Computed values

Tc₂AgCsO₈ (space group C2/m)
functional: r2SCAN meta-GGA
Cs 5p electron count per atom (filled states): 6.0
centroid of the occupied Cs 5p PDOS (E_VBM = 0): -6.31 eV
Ag 4d electron count per atom (filled states): 9.8
centroid of the occupied Ag 4d PDOS (E_VBM = 0): -1.26 eV
Tc 4d electron count per atom (filled states): 4.2
centroid of the occupied Tc 4d PDOS (E_VBM = 0): -5.38 eV

Al₄YLa (space group F4̄3m)
functional: r2SCAN meta-GGA
average Bader volume of La: 23.4 Å³
average Bader volume of Y: 17.5 Å³
average Bader volume of Al: 21.8 Å³